## a-SiO₂ functionalized with OH at 4.1 groups/nm², C atom (in C4H10OSi; bonded to 2 H, C and Si) of the adsorbed product of the step O-H* + O-Si(nPr)(OMe)2* → (O)2Si(nPr)(OMe)* + MeOH (earlier: Si(nPr)(OMe)3 binds at O-H and loses OMe as MeOH), coverage 0.69 per nm²
PBEsol ΔSCF on r2SCAN+rVV10 geometries results
remark: its lab check passed, but had no case like this; one small patch, and a learned potential made the glass; the surface is metastable, as it has a lower form; the product may have lower forms
BE(C 1s) relative to E_vac of the surface prior to adsorption (single-line experimental calibration): 290.28 eV

## bare (0001)-oriented ruthenium surface, C atom (bonded to 3 H and C; one of 3 alike) of intact adsorbed NEt3, coverage 0.99 per nm²
r2SCAN ΔSCF on r2SCAN+rVV10 geometries results
remark: its lab check passed, but had no case like this; the hole is probably overscreened in this small cell; a charge-transfer final state, so the main line may lie higher
C 1s XPS peak position on a Fermi-referenced binding-energy scale calibrated with one measured line: 285.58 eV

## hydroxylated m-HfO₂(1̄11) with terminal and bridging OH coverages of 2.3 and 2.3 nm⁻², C atom (bonded to 2 H and 2 C) of intact adsorbed (3-aminopropyl)triethoxysilane, coverage 0.76 per nm²
HSE06 ΔSCF on r2SCAN+rVV10 geometries results
remark: its lab check passed, but had no case like this; partly dissociated, with a bond stretched by over 18%; a bond of the surface opens
BE(C 1s) relative to E_vac of the surface prior to adsorption (single-line experimental calibration): 289.84 eV